DFT results

Within DD-PBE0 on r²SCAN geometries, an extra Mo atom in organosilicate glass (SiCOH) with two methyl groups to three Si (charge +1, mean over cells) (remark: not checked against measurements; the glass is a bond-switching model; an electronic state is unsure; a lower path may be missing) is found to have a barrier to migrate 10 Å from its lowest site of 1.50 eV.

Within HSE06 on r²SCAN geometries, an Rh atom dissolved interstitially in amorphous Ga2O3 (charge state q = +2, arithmetic mean over cells) (remark: not checked against measurements; a learned potential made the glass; may be too low, as a lower state was found) is found to have a barrier to migrate 10 Å from its lowest site of 3.37 eV.

Within PBEsol on r²SCAN geometries, an extra Ir atom in organosilicate glass (SiCOH) with one methyl group to each Si (charge 0, mean over cells) (remark: not checked against measurements; the glass is a bond-switching model; a saddle is unconfirmed) is found to have a barrier to migrate 10 Å from its lowest site of 2.25 eV.

an extra Sr atom in hydrogenated amorphous silicon carbide (SiC:H) with 42% H (charge state q = 0, arithmetic mean over cells) was studied in PBEsol on r²SCAN geometries (remark: not checked against measurements; the glass is a bond-switching model; a lower path may be missing; charge or spin leaves the guest in some cells), where its barrier to migrate 10 Å from its lowest site equals 2.62 eV.